Calculated properties

| compound | symmetry | case | expt. | method | remark | energy of formation [eV/atom] |
|---|---|---|---|---|---|---|
| CdZnSe2 | R3m | - | - | GGA-PBE | - | -0.65 |
| AuH4CoO4 | P-1 | two-dimensional structure, 1-layer-thick film | - | GGA-PBEsol | doubtful: it includes the strain energy of another functional's geometry | -0.78 |
| YLuB4C4 | P4/m | - | - | r²SCAN | - | -0.56 |
| Hf2ZrS5Se | Cm | two-dimensional structure, 1-layer-thick film | - | PBE+D3(BJ) | - | -1.53 |
| ZrSi2N4 | Fd-3m | - | - | GGA-PBEsol | - | -1.11 |
| 4H-PbI2 | P63mc | sheet, 1 layer | - | PET-OMAD-S (machine-learned potential) | doubtful: it includes the strain energy of another functional's geometry | -0.77 |
| SrCaTi2O6 | I-42m | - | - | GGA-PBEsol | - | -3.27 |
| BaSr5GaBiO2 | P4/mmm | - | - | r²SCAN | - | -1.57 |
| Ag2Ni2Cd3Sn3 | Pm | - | - | GGA-PBE | - | -0.02 |
| RbBSe3 | P21/c | - | - | GGA-PBE | doubtful: it includes the strain energy of another functional's geometry | -0.62 |
| Hg4ZnSe5 | R3m | - | - | RPBE | doubtful: it includes the strain energy of another functional's geometry | -0.36 |
| Cd3CoS4 | Amm2 | - | - | PET-OMat-S (machine-learned potential) | - | -0.47 |
| SnGe | C2/m | - | - | PW91 | doubtful: it includes the strain energy of another functional's geometry | 0.18 |
| HfNbN2 | P-6m2 | - | - | r2SCAN+rVV10 | doubtful: it includes the strain energy of another functional's geometry | -1.63 |
| MgHgZnTe3 | Imm2 | - | - | MACE-MPA-0 (machine-learned potential) | - | -0.51 |
| LiSrB3S6 | Cc | - | - | GGA-PBEsol | doubtful: it includes the strain energy of another functional's geometry | -0.91 |
| CaSO3 | Pnma | - | CaSO3 (phase not stated): formation enthalpy = -1156 kJ/mol (298 K) | MACE-MPA-0 (machine-learned potential) | - | -2.29 |
| wurtzite AlAs | - | - | AlAs (F-43m): formation enthalpy = -27.8 kcal/mol, or -0.603 eV/atom (298 K) | r²SCAN | - | -0.63 |
| AsP | C2 | two-dimensional structure, 1-layer-thick film | - | SevenNet-l3i5 (machine-learned potential) | doubtful: it includes the strain energy of another functional's geometry | 0.04 |
| TaVNb2Se10 | Pm | - | - | GGA-PBE | doubtful: it includes the strain energy of another functional's geometry | -0.36 |
| Si7Ge3CSn3 | Cm | - | - | SCAN | doubtful: it includes the strain energy of another functional's geometry | 0.22 |
| Mg2SnSiO6 | R3 | - | - | GGA-PBE | - | -2.37 |
| Al4AsSb3 | P-43m | - | - | r²SCAN | doubtful: it includes the strain energy of another functional's geometry | -0.34 |
| Pt2GeSi | Pmn21 | - | - | GGA-PBE | doubtful: it includes the strain energy of another functional's geometry | -0.55 |
| Ga4SeS2Te3 | Cm | - | - | SevenNet-0 (machine-learned potential) | doubtful: it includes the strain energy of another functional's geometry | -0.22 |
| Li2Sr2CTe | Pmn21 | - | - | PBE+D3(BJ) | doubtful: it includes the strain energy of another functional's geometry | -0.45 |
| Sn2GeSe6 | P-31m | two-dimensional structure, 1-layer-thick film | - | PBEsol+D3(BJ) | - | -0.15 |
| ZrRu2 | P63/mmc | - | - | GGA-PBEsol | - | -0.36 |
| Hf3S3Te2Se | P31m | two-dimensional structure, 1-layer-thick film | - | PET-MAD-S 1.6 (machine-learned potential) | doubtful: it includes the strain energy of another functional's geometry | -1.47 |
| rock-salt PbTe | Fm-3m | - | formation enthalpy = -68.6 kJ/mol (altaite, 298.15 K) | GGA-PBE | - | -0.40 |
| ZrWTi2C4 | R-3m | - | - | PET-OMat-S (machine-learned potential) | - | -0.65 |
| Zr2Nb3SiCN3 | Cm | - | - | DFT-LDA | doubtful: it includes the strain energy of another functional's geometry | -1.22 |